Computed values

With rev-vdW-DF2, we obtain for SiHCl2 adsorbed on Si-terminated HfSi(210) (axes b < c < a) a d(Cl_ads–Hf_surf), shortest of 2.62 Å, a d(Si_ads–Hf_surf), shortest of 2.62 Å, a r_max(Cl–Si), adsorbate-internal bonds of 2.31 Å and a length of the Si–H bond in the adsorbed state of 1.51 Å. Calculations on MoCl₅ on fluorinated monoclinic HfO₂(-111) with 18.3 F/nm² (coverage 0.76 per nm², intact) with r2SCAN+rVV10 (remark: the surface is metastable, as it has a lower form; a bond of the surface opens) yield a length of the shortest adsorbate-to-surface Cl-Hf bond of 2.61 Å, a length of the shortest adsorbate-to-surface Mo-F bond of 2.19 Å and a largest change in Mo-Cl bond length on adsorption of 0.268 Å.